With r2SCAN, we obtain for Al substituting for In (site 2 of 2) in In3GaAs2Sb2 (space group Amm2) (1 in 12) an energy of substitution of -0.28 eV.

With rMS-RPBEl, we obtain for a Pb_In center in Pd2InS3 (space group P-3m1) (1 in 6) (remark: doubtful: it includes the strain energy of another functional's geometry) an energy of substitution of 0.35 eV.

With PBEsol, we obtain for Na substituting for Ti in C15 TiCo2 (space group Fd-3m) (1 in 8) an energy of substitution of 3.09 eV.

Calculations on a Ba_Rb center (site 2 of 2) in Rb2Po3 (space group Cc) (1 in 12) with PBEsol yield an energy of substitution of -1.56 eV.

Calculations on a Ni_Pd center (14-fold site) in Pd3B (space group Pnma) (1 in 24) with HSE06 yield an energy of substitution of 0.75 eV.

With LDA, we obtain for Br substituting for S (site 1 of 3) in Ge2Sb4S3Te5 (space group Cm) (1 in 9) (remark: doubtful: it includes the strain energy of another functional's geometry) an energy of substitution of 0.29 eV.

Calculations on a Cd_Ca center in CaFePN (space group P4/nmm) (1 in 8) with PET-OMat-S (machine-learned potential) yield an energy of substitution of 3.75 eV.

With PBEsol, we obtain for Ta substituting for Li in ilmenite-type LiNbO3 (space group R-3) (1 in 8) an energy of substitution of 2.14 eV.

Calculations on a P_C center in hafnium lead carbide MAX phase (1 in 8) with r²SCAN+SOC (remark: doubtful: it includes the strain energy of another functional's geometry) yield an energy of substitution of 0.51 eV.

With OFR2, we obtain for an Au_Co center in L21 TaCo2Al (1 in 16) (remark: doubtful: it includes the strain energy of another functional's geometry) an energy of substitution of 1.85 eV.

With rVV10, we obtain for a Mg_Bi center in Ca2Bi2Se5 (space group P-3m1) (1 in 8) an energy of substitution of -0.70 eV.

With PBEsol, we obtain for a Zn_Ga center in barium gallate (BaGa2O4) (space group Ama2) (1 in 12) an energy of substitution of 3.27 eV.

Calculations on As substituting for Se (site 1 of 4) in TiZr2TaSe8 (space group C2/m) (1 in 16) with optB88-vdW yield an energy of substitution of 1.13 eV.

Calculations on a Pb_Bi center (next to 6 Te) in Bi2Sb4Se3Te6 (space group P3m1) (1 in 6) with rVV10 yield an energy of substitution of 0.16 eV.

With PBEsol, we obtain for an In_Si center (9-fold site) in ScRh3Si7 (space group R-3c) (1 in 28) an energy of substitution of 1.22 eV.

Calculations on a Sc_Ti center in TiMo3 (space group Fm-3m) (1 in 8) with PET-MAD-S 1.6 (machine-learned potential) yield an energy of substitution of 0.89 eV.